Calculated properties

compound & space group & system & theory & remark & binding energy (positive for attraction) [eV] \\
\hline
copper & Fm$\bar{3}$m & interstitial B paired with interstitial N, pair at 1.37 Å in a cell of 108 lattice sites, bridged by 3 host atoms, 6 Cu in the first shell of B, 4 in that of N & DFT-r2SCAN & not checked against measurements; the lone B has another site of nearly the same energy & 0.331 \\